DFT results

At the PBEsol level, Al4B4AsP5Sb2 [P1] shows an enthalpy of formation of -0.07 eV/atom.
At the MACE-MPA-0 (machine-learned potential) level, ordered In0.4Ga0.6As [No. 5] shows an enthalpy of formation of -0.29 eV/atom.